Calculated properties

crystal; space group; functional; result; experimental value
Li3Zn3Ti6O16; P2_1; r2SCAN+U; "ρ_calc 4.28 g/cc; energy relative to the most stable decomposition products 6 meV per atom"; -
RbOH; P2_1/m; r2SCAN; "ρ_calc 3.38 g/cc; energy relative to the most stable decomposition products 16 meV per atom; atomization energy per atom 3.37 eV/atom"; density = 3.203 g/cm³ (284 K)
Sr6Sn2NF; Fm-3m; r2SCAN+rVV10; "ρ_calc 4.72 g/cc; energy relative to the most stable decomposition products -46 meV per atom; atomization energy per atom 3.81 eV/atom"; -
Ge5Te6; R-3m; r2SCAN+rVV10; "ρ_calc 6.31 g/cc; energy relative to the most stable decomposition products 24 meV per atom; atomization energy per atom 3.25 eV/atom; total density of states (TDOS) at EF 0.50 per eV per atom"; -